DFT results

* RbTlF$_2$ (space group Pmc2$_1$): r2SCAN meta-GGA shortest Tl–F bond length 2.42 Å, shortest Rb–F bond length 2.79 Å
* SrPd$_2$Ag$_4$ (space group I4/mmm): r2SCAN meta-GGA electronic density of states at the Fermi level N(E$_F$) 0.31 per eV per atom